Computed values

- rhombohedral Sc₄Co₂Au in R3̄m: PBEsol+DMFT max. long-lived d moment (PM state) 0.082 μ_B, maximum instantaneous local moment of a d shell 1.409 μ_B, mass enhancement m*/m 1.086
- Fe₂CuAl₃, (110) surface slab, thickness: approx. 8 Å: PBEsol+DMFT max. long-lived d moment (PM state) 1.348 μ_B, maximum instantaneous local moment of a d shell 2.050 μ_B, mass enhancement m*/m 2.326
- monoclinic TiMo₂CrN₄ in Cm, C on the N site (next to 3 Cr and 3 Ti), sublattice concentration 1/16: PBEsol+DMFT (remark: doubtful: the cells may differ in a second way, such as a distortion that only some of them made, so their differences needn't come from the stated change) max. long-lived d moment (PM state) 1.107 μ_B, maximum instantaneous local moment of a d shell 2.128 μ_B
- tetragonal CuZnCr₄S₈ in I4̄m2, neutral vacant Cr site, supercell size: 28 atoms: PBEsol+DMFT max. long-lived d moment (PM state) 3.052 μ_B, maximum instantaneous local moment of a d shell 3.290 μ_B
- tetragonal PdCuSn in I4/mmm, (001)-oriented surface, 6.8 Å thick film: PBEsol+DMFT max. long-lived d moment (PM state) 0.000 μ_B, maximum instantaneous local moment of a d shell 0.641 μ_B, mass enhancement m*/m 1.007
- tetragonal RuCuCo₂Al₄ in I4/mmm, neutral vacant Ru site, supercell size: 32 atoms: PBEsol+DMFT max. long-lived d moment (PM state) 0.172 μ_B, maximum instantaneous local moment of a d shell 1.371 μ_B
- cubic Fe₃Si in Fm3̄m, Ta on the Fe site (next to 4 Fe and 4 Si), sublattice concentration 1/24: PBEsol+DMFT max. long-lived d moment (PM state) 2.363 μ_B, maximum instantaneous local moment of a d shell 2.620 μ_B
- tetragonal Rb₂MnCl₅Br in I4mm: PBEsol+DMFT max. long-lived d moment (PM state) 3.280 μ_B, maximum instantaneous local moment of a d shell 3.488 μ_B
- tetragonal MnFe₂Al in I4/mmm: PBEsol+DMFT max. long-lived d moment (PM state) 2.319 μ_B, maximum instantaneous local moment of a d shell 2.782 μ_B
- tetragonal Ti₅Co₃ in P4/mmm, Mg on the Ti site (site 1 of 3), sublattice concentration 1/20: PBEsol+DMFT max. long-lived d moment (PM state) 0.303 μ_B, maximum instantaneous local moment of a d shell 1.655 μ_B
- L12 Fe₃Ga, Hg on the Ga site, doped with 25% mercury: PBEsol+DMFT max. long-lived d moment (PM state) 1.895 μ_B, maximum instantaneous local moment of a d shell 2.386 μ_B
- GaVO4 in Pnc2, Si substituting for Ga, 25% Si: PBEsol+DMFT max. long-lived d moment (PM state) 0.963 μ_B, maximum instantaneous local moment of a d shell 1.603 μ_B
- rhombohedral LiCr₂IO₆ in R3: PBEsol+DMFT max. long-lived d moment (PM state) 2.887 μ_B, maximum instantaneous local moment of a d shell 3.034 μ_B
- 1T''-VTe₂, ultrathin sheet, 1L: PBEsol+DMFT max. long-lived d moment (PM state) 1.121 μ_B, maximum instantaneous local moment of a d shell 2.168 μ_B, mass enhancement m*/m 2.154
- tetragonal VMnIr₂ in P4/mmm, neutral vacant Mn site, supercell size: 32 atoms: PBEsol+DMFT (remark: doubtful: the cell, or its vacuum, may be too small for this result) max. long-lived d moment (PM state) 2.765 μ_B, maximum instantaneous local moment of a d shell 3.143 μ_B
- Ca2PdNi3As4 in P-4m2: PBEsol+DMFT max. long-lived d moment (PM state) 0.186 μ_B, maximum instantaneous local moment of a d shell 1.004 μ_B
- C15 NbCo2 in Fd-3m, Sb substituting for Co, 6.25% Sb: PBEsol+DMFT max. long-lived d moment (PM state) 0.262 μ_B, maximum instantaneous local moment of a d shell 1.754 μ_B
- rhombohedral CaNi₄O₈ in R3̄m, B on the O site (site 1 of 2), sublattice concentration 1/16: PBEsol+DMFT max. long-lived d moment (PM state) 1.864 μ_B, maximum instantaneous local moment of a d shell 1.908 μ_B
- rhombohedral V₃CrSe₈ in R3̄m, ultrathin sheet, 2-layer slab: PBEsol+DMFT max. long-lived d moment (PM state) 2.752 μ_B, maximum instantaneous local moment of a d shell 3.103 μ_B
- monoclinic PdGeSe₄ in P2/m, ultrathin sheet, 1L: PBEsol+DMFT max. long-lived d moment (PM state) 0.026 μ_B, maximum instantaneous local moment of a d shell 0.966 μ_B
- orthorhombic IrCo₆Pt in Pmmm: PBEsol+DMFT max. long-lived d moment (PM state) 1.008 μ_B, maximum instantaneous local moment of a d shell 1.682 μ_B
- tetragonal Ir₈Co in I4/mmm, (100)-oriented surface, 4.0 Å thick film: PBEsol+DMFT max. long-lived d moment (PM state) 1.197 μ_B, maximum instantaneous local moment of a d shell 1.742 μ_B
- cubic Hf₄Ir₄Co₄Zn₃In in P4̄3m: PBEsol+DMFT max. long-lived d moment (PM state) 0.337 μ_B, maximum instantaneous local moment of a d shell 1.430 μ_B, mass enhancement m*/m 1.534
- cubic Fe₃Ir in Fm3̄m, neutral vacant Ir site, supercell size: 32 atoms: PBEsol+DMFT max. long-lived d moment (PM state) 2.518 μ_B, maximum instantaneous local moment of a d shell 2.776 μ_B